| Formula | Symmetry | Method | Calculated band gap E$_g$ [eV] |
|---|---|---|---|
| SnRu$_2$Lu | Fm$\bar{3}$m | r²SCAN | 0.0 |